Simulation summary

Compound, Space group, Method, Formation energy [eV/atom]
Hf6 In3 Nb2 W1, "Cmmm, No. 65", PET-OMat-S (machine-learned potential), -0.14